Calculated properties

Calculations on a single Mg adatom at an A step (with a square microfacet) of Pd(111) with RPBE (remark: the same calculation in r2SCAN+rVV10 missed its lab check on barriers; the slab's magnetism may be an artefact) yield a hopping barrier on the upper terrace of 0.072 eV, a hopping barrier along the step's foot of 0.317 eV, a barrier for descending the step by a hop, from its upper edge of 0.482 eV, a Ehrlich-Schwoebel barrier by a hop (descent saddle less terrace saddle) of 0.493 eV, a barrier for descending the step by exchange, from its upper edge of 0.341 eV and a Ehrlich-Schwoebel barrier by exchange (descent saddle less terrace saddle) of 0.352 eV. Calculations on an individual Pd adatom at the Pt(111) B-step with triangular microfacets with RPBE (remark: the same calculation in r2SCAN+rVV10 missed its lab check on barriers; the program warned about an electronic state) yield a hopping barrier on the upper terrace of 0.177 eV, a hopping barrier along the step's foot of 0.377 eV, a barrier for descending the step by a hop, from its upper edge of 0.502 eV, a barrier for descending the step by exchange, from its upper edge of 0.851 eV and a Ehrlich-Schwoebel barrier by exchange (descent saddle less terrace saddle) of 0.560 eV. With r²SCAN+rVV10, we obtain for an individual Co adatom at the Mg(0001) B-step with triangular microfacets (remark: this method missed its lab check on barriers; the search for paths was incomplete; the adatom is metastable, as it's lower once it enters or rearranges the surface; a saddle lies slightly off the traced path) a hopping barrier on the upper terrace of 0.010 eV, a hopping barrier along the step's foot of 0.258 eV, a barrier for descending the step by a hop, from its upper edge of 0.404 eV, a Ehrlich-Schwoebel barrier by a hop (descent saddle less terrace saddle) of 0.394 eV, a barrier for descending the step by exchange, from its upper edge of 0.019 eV and a Ehrlich-Schwoebel barrier by exchange (descent saddle less terrace saddle) of 0.009 eV. Calculations on the Ru monomer at an A step (square microfacet) on Ru(0001), with Mn at every third edge site with DFT-PBEsol (remark: the same calculation in r2SCAN+rVV10 missed its lab check on barriers; a lower route may have been missed; the added element's arrangement is assumed) yield a hopping barrier on the upper terrace of 0.746 eV. Calculations on an individual Au adatom at the Rh(111) B-step with triangular microfacets with RPBE (remark: the same calculation in r2SCAN+rVV10 missed its lab check on barriers) yield a hopping barrier on the upper terrace of 0.113 eV, a hopping barrier along the step's foot of 0.426 eV, a barrier for descending the step by a hop, from its upper edge of 0.311 eV, a Ehrlich-Schwoebel barrier by a hop (descent saddle less terrace saddle) of 0.147 eV, a barrier for descending the step by exchange, from its upper edge of 0.781 eV and a Ehrlich-Schwoebel barrier by exchange (descent saddle less terrace saddle) of 0.618 eV. Calculations on a single Cr adatom at an A step (with a square microfacet) of Co(0001) with RPBE (remark: the same calculation in r2SCAN+rVV10 missed its lab check on barriers; functionals disagree on its spin) yield a hopping barrier on the upper terrace of 0.092 eV, a hopping barrier along the step's foot of 0.272 eV, a barrier for descending the step by a hop, from its upper edge of 0.441 eV, a Ehrlich-Schwoebel barrier by a hop (descent saddle less terrace saddle) of 0.416 eV, a barrier for descending the step by exchange, from its upper edge of 0.476 eV and a Ehrlich-Schwoebel barrier by exchange (descent saddle less terrace saddle) of 0.451 eV. Calculations on a single Sb adatom at a close-packed step of Ta(110) with DFT-PBEsol (remark: the same calculation in r2SCAN+rVV10 missed its lab check on barriers) yield a hopping barrier on the upper terrace of 0.399 eV, a hopping barrier along the step's foot of 0.616 eV, a barrier for descending the step by a hop, from its upper edge of 1.003 eV, a Ehrlich-Schwoebel barrier by a hop (descent saddle less terrace saddle) of 0.652 eV, a barrier for descending the step by exchange, from its upper edge of 0.926 eV and a Ehrlich-Schwoebel barrier by exchange (descent saddle less terrace saddle) of 0.575 eV. With r²SCAN+rVV10, we obtain for a single Pt adatom at an A step (with a square microfacet) of Zr(0001) (remark: this method missed its lab check on barriers; the slab's magnetism may be an artefact) a hopping barrier on the upper terrace of 0.368 eV, a hopping barrier along the step's foot of 0.609 eV, a barrier for descending the step by a hop, from its upper edge of 1.320 eV, a Ehrlich-Schwoebel barrier by a hop (descent saddle less terrace saddle) of 1.008 eV, a barrier for descending the step by exchange, from its upper edge of 0.332 eV and a Ehrlich-Schwoebel barrier by exchange (descent saddle less terrace saddle) of 0.019 eV. Calculations on a single Au adatom at a B step (with a triangular microfacet) of Re(0001) with r²SCAN+rVV10 (remark: this method missed its lab check on barriers) yield a hopping barrier on the upper terrace of 0.187 eV, a hopping barrier along the step's foot of 0.520 eV, a barrier for descending the step by a hop, from its upper edge of 0.087 eV and a Ehrlich-Schwoebel barrier by a hop (descent saddle less terrace saddle) of -0.111 eV. With r²SCAN+rVV10, we obtain for a single Mn adatom at a densely packed step edge of Ni(100) (remark: this method missed its lab check on barriers) a hopping barrier on the upper terrace of 0.495 eV, a hopping barrier along the step's foot of 0.365 eV, a barrier for descending the step by a hop, from its upper edge of 1.004 eV, a Ehrlich-Schwoebel barrier by a hop (descent saddle less terrace saddle) of 0.726 eV, a barrier for descending the step by exchange, from its upper edge of 0.938 eV and a Ehrlich-Schwoebel barrier by exchange (descent saddle less terrace saddle) of 0.660 eV. Calculations on a single Cr adatom at a densely packed step edge of Ir(100) with r²SCAN+rVV10 (remark: this method missed its lab check on barriers) yield a hopping barrier on the upper terrace of 0.786 eV, a hopping barrier along the step's foot of 0.609 eV, a barrier for descending the step by exchange, from its upper edge of 1.543 eV and a Ehrlich-Schwoebel barrier by exchange (descent saddle less terrace saddle) of 0.823 eV. With RPBE, we obtain for a single Zr adatom at a densely packed step edge of Mo(110) (remark: the same calculation in r2SCAN+rVV10 missed its lab check on barriers) a hopping barrier on the upper terrace of 0.269 eV, a hopping barrier along the step's foot of 0.453 eV, a barrier for descending the step by a hop, from its upper edge of 1.331 eV, a Ehrlich-Schwoebel barrier by a hop (descent saddle less terrace saddle) of 1.414 eV, a barrier for descending the step by exchange, from its upper edge of 0.873 eV and a Ehrlich-Schwoebel barrier by exchange (descent saddle less terrace saddle) of 0.956 eV. With DFT-PBEsol, we obtain for a single Ni adatom at an A step (with a square microfacet) of Cu(111) (remark: the same calculation in r2SCAN+rVV10 missed its lab check on barriers) a hopping barrier on the upper terrace of 0.067 eV, a hopping barrier along the step's foot of 0.474 eV, a barrier for descending the step by a hop, from its upper edge of 0.869 eV, a Ehrlich-Schwoebel barrier by a hop (descent saddle less terrace saddle) of 0.781 eV, a barrier for descending the step by exchange, from its upper edge of 0.275 eV and a Ehrlich-Schwoebel barrier by exchange (descent saddle less terrace saddle) of 0.186 eV.